DFT results

crystal, symmetry, functional, formation enthalpy [eV/atom]
ZrSn3S7Se, P3m1, PBE+D3(BJ), -0.77